ωB97X-D3(BJ) gives an intermediate in the formation of MoO(NH$_2$)$_4$ and HCl from MoO(NH$_2$)$_3$Cl and NH$_3$ by vapor-phase protonolysis (singlet, whose only reacting bonds are the old H-N and the new Mo-N, off the path) an entropy at 298 K and 1 bar relative to the separated reactants of -140.0 J/(mol K) and a total Hirshfeld charge on the first reactant's atoms of -0.13 e.